DFT results

* the gas-phase oxidative addition Ru(chd)(CO)2 + GeH4 → RuH(GeH3)(chd)(CO)2, chd: 1,3-cyclohexadiene: ωB97M-V//ωB97X-D3(BJ) (remark: this method missed its lab check on transition metals' reaction enthalpies; a species has a lower, rearranged form) ΔrH(298 K) -110.4 kJ mol⁻¹, molar Gibbs energy change on reaction at 100 °C and a pressure of 1 bar -52.2 kJ mol⁻¹, molar Gibbs energy change on reaction at 200 °C and a pressure of 1 bar -36.4 kJ mol⁻¹, molar Gibbs energy change on reaction at 300 °C and a pressure of 1 bar -20.7 kJ mol⁻¹, molar Gibbs energy change on reaction at 400 °C and a pressure of 1 bar -5.3 kJ mol⁻¹
* regular Si-Si bond with added H and NH2 near the interface of nitrided SiO2 on Si(001), 1.2 Å from interface 1 on the Si side: HISS (remark: one site in one model; a lower structure may be missing; not checked against measurements) binding energy (positive if bound) relative to a free H atom and a free NH2 radical (charge 0 before and after) 4.72 eV, binding energy (positive if bound) relative to a free H atom and a free NH2 radical (Fermi level at the VBM of Si) 4.72 eV, binding energy (positive if bound) relative to a free H atom and a free NH2 radical (Fermi level at mid-gap of Si) 4.72 eV, binding energy (positive if bound) relative to a free H atom and a free NH2 radical (Fermi level at the CBM of Si) 4.72 eV
* HfO2/SiO2 on strained Si0.75Ge0.25(001) with the in-plane lattice constant of Si, O atom (bonded to 2 Si at 1.66 Å with an angle of 162°; 3.0 Å from the defect's centre; 2.7 Å into the amorphous SiO2 from the SiO2/HfO2 interface nearest the channel's lower face) at a Si dangling bond (backed by two Ge and one Si) with added OH (charge 0; 0.3 Å into the amorphous SiO2 from the Si0.75Ge0.25/SiO2 interface at the channel's lower face) in a stack: r2SCAN ΔSCF on HSE06 geometries (remark: atoms' shifts narrowly missed their lab check; one small model of the interface; the alloy is an ordered stand-in) O 1s chemical shift relative to the same atom in the absence of the defect -0.16 eV
* amorphous In-Ga-Zn-O (In:Ga:Zn = 2:1:3), O atom (of a hydroxyl; neighbours Zn at 1.93 Å (which has 5 O), In at 2.10 Å (6 O); H at 0.973 Å; 0.97 Å from the defect) at interstitial H (charge +1; as a hydroxyl; nearest metals Zn at 2.6 Å, Ga at 2.8 Å, In at 2.8 Å, In at 2.8 Å and Ga at 2.9 Å), spectral broadening 1 eV, measured ZnO peak used as the energy calibration standard: LAK with a full core hole on r2SCAN geometries (remark: not checked against measurements; a learned potential made the glass; includes a lasting rearrangement of the glass) peak absorption cross section at the oxygen K edge (1st peak out of 2) 1.33 Mb, peak absorption cross section at the oxygen K edge (2nd peak out of 2) 0.52 Mb
* MgO (space group Fm-3m), N on O's site next to Na on Mg's site, charge -1, spin 1/2, about C4v symmetry, nucleus: O with 6 Mg at 2.09 to 2.14 Å, 2.94 Å from the atom with the most spin, mean of 4 alike: HSE06 site-projected net spin of p character (PAW sphere) 0.014 electrons
* Cl/Mo(100) at a coverage of 2.5 atoms/nm², recoil ejection of MoCl from the surface, kick along the outward normal to the group MoCl as a whole with ligands that it shared with its neighbours, which has 9 Mo-Mo and 1 Cl-Mo bonds to the surface and whose Mo lies 2.12 Å below the highest atom, 0.79 nm² cell at 0 K: r2SCAN (remark: this method missed its lab check on differences between elements' cohesive energies) energy to remove a neutral MoCl fragment to infinity without any relaxation 7.50 eV
* adsorbed Bi5 cluster on the basal plane of monolayer 1T-PtSe2, most stable configuration found, no reaction with the surface: r2SCAN+rVV10 (remark: this method missed its lab check) energy per atom to break the cluster up completely into isolated adatoms on the surface 1.47 eV, single-atom removal energy, referenced to an isolated adatom on the surface 1.21 eV, binding energy per atom relative to free atoms (positive = bound) 2.09 eV, fragmentation energy, N → 3 + 2 atoms, both fragments adsorbed 2.13 eV
* K-doped, O-deficient tetragonal HfO2 (P42/nmc) with K on 6.25% of cation sites and compensating vacancies on 4.69% of O sites, fully relaxed, single Hf30K2O61 SQS: r2SCAN (remark: not checked against measurements; the tetragonal cell is distorted, and is tetragonal only on average; the cell is held, and may deform if free) one third of the trace of the optical dielectric tensor 4.55
* pristine monoclinic HfO2(-111), surface Hf atom (bonded to 6 O, and to C of the adsorbate; 0.9 Å below the adsorbate-free surface's top heavy atom) beside intact adsorbed AlMe2(OiPr), 0.76 nm⁻² coverage: HSE06 ΔSCF on r2SCAN+rVV10 geometries (remark: its lab check passed, but had no case like this; less sure for a transition metal in a compound) ΔEB(Hf 4f7/2) relative to the substrate line 0.23 eV
* a-SiO2 with a free-OH surface coverage of 1.4 groups/nm², etch step (*O)SiF3 + HF(g) + HF(g) → *OH + HF(g) + SiF4(g) (HF breaking the last Si-O back bond, with a second HF as the proton's relay; once the site has reacted with 2 HF), at the Si atom initially coordinated to three F at 1.56, 1.57 and 1.58 Å and one O at 1.59 Å, breaking the 1.59 Å bond, 1.45 nm² supercell: transition-state theory on r2SCAN+rVV10 (remark: this method missed its lab check on barriers; a lower path may exist; one patch of a glass that a learned potential made; one site of one small amorphous model; the barrier may be largely the molecule's release from another site; the surface is metastable, as it has a lower form) log10 k (k in s⁻¹, reaction from the adsorbed state, 25 °C) -9.7, log10 k (k in s⁻¹, reaction from the adsorbed state, 250 °C) -0.3, log10 k (k in s⁻¹, reaction from the adsorbed state, 600 °C) 4.8
* amorphous gallium-zinc oxide (5:1 Ga:Zn), O atom (bonded to 3 Ga; 3.00 Å from the defect) at an O vacancy holding one H (charge +1; as H on metal; the missing O was bonded to 3 Ga; nearest metals Ga at 1.7 Å, Ga at 1.8 Å, Ga at 2.6 Å, Ga at 3.3 Å and Ga at 3.4 Å): r2SCAN (remark: not checked against measurements; a learned potential made the glass; includes a lasting rearrangement of the glass; without the cell's charged background, about 0.2 eV higher per unit of positive charge; with the core hole its sign may differ) O 1s binding energy shift in the initial-state approximation, relative to the O mean in the pristine film 0.46 eV, initial-state O 1s core-level shift (CLS) from the same atom's binding energy in the pristine structure -0.05 eV
* amorphous indium-gallium oxide (2:1 In:Ga), In atom (bonded to 6 O; 3.72 Å from the defect) at an O vacancy (charge 0; the missing O was bonded to 2 In and 2 Ga; nearest metals Ga at 1.6 Å, Ga at 1.7 Å, In at 2.6 Å, In at 2.8 Å and Ga at 3.4 Å): LAK on r2SCAN geometries (remark: such values missed their lab check, which had only other elements; a learned potential made the glass; includes a lasting rearrangement of the glass) QCC C_Q for In-115 183 MHz
* cubic yttrium oxide, Sn replacing Y (Sn_Y), charge -2, spin 1/2, on the Y site with 6 O at a mean 2.28 Å, about C3 symmetry, nucleus: O with 4 Y at 2.25 to 2.29 Å, 3.83 Å from the atom with the most spin, mean of 3 alike: DD-PBE0 on HSE06 geometries (remark: this charge is never the stable one) a_iso(¹⁷O) -11.2 MHz, anisotropic part b of the ¹⁷O hyperfine interaction (A∥ = a_iso + 2b) -2.68 MHz, nuclear quadrupole coupling constant of ¹⁷O -0.81 MHz, spin-up minus spin-down electron count in the atom's Voronoi cell 0.045 electrons
* SiH3CH3 adsorbed on Si-terminated CoSi2(111) precovered with 2.7 Me-amd per nm², 1.49 nm² cell, Me-amd: N,N'-dimethylacetamidinate: r2SCAN+rVV10//rev-vdW-DF2 (remark: the same calculation in rev-vdW-DF2 missed its lab check on clean surfaces; the layer rearranges into a lower form than its reference; the layer has a lower arrangement that the search missed) adsorption energy, with more negative values meaning stronger binding -0.47 eV
* a single Co adatom on Al(111) with Mn in a quarter of its top layer: transition-state theory on RPBE (remark: not checked against measurements; a lower route may have been missed; a lower site may have been missed; the adatom is metastable, as it's lower once it enters or rearranges the surface; the adatom is partly embedded, or the surface buckles under it; functionals disagree on its spin; the added element's arrangement is assumed; the prefactor is assumed, and may be tenfold off) adatom hop rate per path along the easy diffusion direction at 25 °C 9.5e-07 s⁻¹, adatom hop rate per path along the easy diffusion direction at 100 °C 0.0072 s⁻¹, adatom hop rate per path along the easy diffusion direction at 250 °C 210 s⁻¹, adatom hop rate per path along the easy diffusion direction at 400 °C 65000 s⁻¹
* Ta2C (tantalum hemicarbide) (space group P-3m1), Fe interstitial (Fe_i): optB86b-vdW on r2SCAN geometries (remark: not checked against measurements) dissolution energy of Fe, referenced to bulk Fe 4.07 eV
* rhombohedral barium titanate, Pd replacing Ba (Pd_Ba): HSE06 (remark: less sure for a partly filled d or f shell; the host's gap is unsure) (+/2+) level relative to the valence band maximum 0.91 eV, (+/2+) level's depth below the conduction band minimum 3.25 eV, (0/+) level relative to the valence band maximum 1.23 eV, (0/+) level's depth below the conduction band minimum 2.93 eV, (-/0) level relative to the valence band maximum 2.72 eV, (-/0) level's depth below the conduction band minimum 1.44 eV
* GaN(0001) with three Cl for every four top Ga atoms, recoil ejection of Cl from the surface, Cl sitting 0.24 Å below the top atom, 2-fold coordinated to substrate Ga, kicked straight out along the normal, lateral cell area 1.05 nm², 0 K: PBEsol on r2SCAN geometries (remark: not checked against measurements) vertical dissociation energy for removing a neutral chlorine atom at fixed geometry 4.45 eV
* hydroxylated β-Ga2O3(010), with 5.8 terminal OH and 5.8 bridging OH per nm², recoil ejection of H from the surface, kick along the outward normal to the H atom, which has 1 H-O bond to the surface and is outermost, 1.37 nm² cell at 0 K, one trajectory after a recoil of 5.703 eV: r2SCAN molecular dynamics H restoring force (t = 1.79 fs) 5.81 eV/Å, H restoring force (t = 4.55 fs) 2.25 eV/Å, H restoring force (t = 9.21 fs) 0.60 eV/Å, H restoring force (t = 15.95 fs) 0.15 eV/Å, H restoring force (t = 23.96 fs) 0.02 eV/Å
* SnO2 in non-crystalline form, reaction Sn-O + H2O → Sn-OH + H-O of one molecule with one Sn-O bond, typical-bond average, N = 3: r2SCAN+rVV10 (remark: barely checked against measurements; a learned potential made the glass; probably about 0.2 eV too low, to judge by coupled cluster on molecules; the search is unsure in glasses with a metal; many such bonds gave no path; at some sites the attacked bond doesn't fully break; at some sites it includes a lasting rearrangement of the glass) reaction barrier measured from the free molecule and the empty glass 1.87 eV
* bixbyite indium oxide, vanadium replacing In, charge +1, spin 1/2, on the In site with 6 O at a mean 2.19 Å, about C2 symmetry, nucleus: O with 1 V at 1.92 Å and 3 In at 2.26 to 2.31 Å, 1.92 Å from the atom with the most spin, mean of 2 alike: DD-PBE0 on HSE06 geometries a_iso(¹⁷O) 1.58 MHz, anisotropic part b of the ¹⁷O hyperfine interaction (A∥ = a_iso + 2b) -4.27 MHz, nuclear quadrupole coupling constant of ¹⁷O 2.41 MHz, spin-up minus spin-down electron count in the atom's Voronoi cell 0.011 electrons
* amorphous indium-gallium oxide (1:5 In:Ga), Ga atom (bonded to 6 O; to 5 O without the defect; 2.62 Å from the defect) at an O vacancy holding two H (charge +2; as one H on metal and a hydroxyl; the missing O was bonded to 1 In and 2 Ga; nearest metals Ga at 1.8 Å, Ga at 1.9 Å, In at 2.5 Å, Ga at 3.2 Å and Ga at 3.6 Å): r2SCAN (remark: such values missed their lab check; a learned potential made the glass) NQCC C_Q for Ga-71 14.3 MHz, quadrupole asymmetry parameter η 0.63
* H/W(110) at a coverage of 1.2 atoms/nm², recoil ejection of H from the surface, H recoil perpendicular to and away from the surface, outermost site, 3 H–W surface bonds, cell area 0.85 nm², 0 K: r2SCAN molecular dynamics (remark: not checked against measurements) estimated residual outward kinetic energy of H after escape, for a recoil energy of 3.276 eV 0.08 eV, estimated residual outward kinetic energy of H after escape, for a recoil energy of 4.728 eV 1.55 eV
* Ta (space group Im-3m), N migration by the interstitial mechanism: RPBE + harmonic transition-state theory on rescaled r2SCAN geometries and vibrations (remark: the same calculation in r2SCAN missed its lab check on diffusivities) log₁₀[D(100 °C)/(m² s⁻¹)] -24.9, log₁₀[D(400 °C)/(m² s⁻¹)] -16.7, log₁₀[D(800 °C)/(m² s⁻¹)] -13.0, apparent activation energy of the diffusion coefficient at 400 °C 1.35 eV, common logarithm of the diffusion frequency factor D₀ in m²/s at 400 °C -6.6